DFT results

crystal & space group & method & electron mass m* in the basal (ab) plane [mₑ] & me*[001] [mₑ] \\
\hline
rhombohedral Sr2AuAs & R-3m, rhombohedral & r²SCAN+rVV10 & 0.31 & 0.19 \\
hexagonal Ba2(NO3)(OH)3 & P-62m, hexagonal & r2SCAN & 8.1 & 3.5 \\